Calculated properties

When a neutral V_{Al} center in orthorhombic Al1 Ir1 La1 in Pnma (24-atom host supercell) is calculated with r²SCAN, the greatest distance moved by any host atom is 0.291 Å. We ran PBEsol on the (110) surface of tetragonal Mn1 Rh2 Ti1 in P4/mmm (6.5-Å-thick slab) and found that its N(E) within ~0.2 eV of EF is 0.782 states/eV per atom and its largest single-site spin moment (m_max) is 3.899 μB.